- Rb₂K₂Sr₃CaSb₄ in Fmm2: r²SCAN+D3(BJ) orientationally averaged electronic relative permittivity ε_r,∞ 5.415, zero-frequency electronic refractive index (directional average) 2.327
- BaTiP₂S₈ in P-3, +1.5% biaxial strain in the (0001) plane: PBEsol (remark: doubtful) orientationally averaged electronic relative permittivity ε_r,∞ 11.24, zero-frequency electronic refractive index (directional average) 3.352
- K₃SbTe₃ in R3m: PBEsol (remark: doubtful) orientationally averaged electronic relative permittivity ε_r,∞ 6.209, zero-frequency electronic refractive index (directional average) 2.492
- KNaLiVSe4 in I-4: r²SCAN+D3(BJ) (remark: doubtful) orientationally averaged electronic relative permittivity ε_r,∞ 5.476, zero-frequency electronic refractive index (directional average) 2.340